r2SCAN+rVV10 with HSE06 band edges predicts that the boron interstitial (Bᵢ) in rock salt lead sulfide (remark: a lower state may be missing; spin-orbit coupling matters here, and is left out; this method missed its lab check) has a transition level (3+/1+) above Ev of 0.69 eV and a transition level (3+/1+) below Ec of 0.12 eV. HSE06 hybrid DFT gives a defect pair of a substitutional carbon impurity at the oxygen site and the oxygen vacancy (CO–VO) in α-alumina (total spin moment of 1 μB in the +3 charge state and 0 μB in the +2 charge state) (remark: it has rearranged away from the named sites; one charge is never the lowest (negative U)) a triple donor level (3+/2+) above Ev of 2.16 eV and a triple donor level (3+/2+) below Ec of 5.95 eV. HSE06 hybrid DFT gives the carbon interstitial (Cᵢ) in monoclinic hafnium oxide (remark: a lower state may be missing; the host's gap may be too narrow; this method missed its lab check) a transition level (1+/2-) above Ev of 3.67 eV and a transition level (1+/2-) below Ec of 2.05 eV. r2SCAN meta-GGA gives a substitutional arsenic impurity at the gallium site (AsGa) in monoclinic gallium oxide (on Ga bonded to 4 O at 1.84 Å on average, magnetization 0 μB per cell at charge +2 and 1 μB per cell at charge +1) (remark: one charge is never the lowest (negative U); this method missed its lab check) a double donor level (2+/1+) above Ev of 2.56 eV and a double donor level (2+/1+) below Ec of 0.46 eV.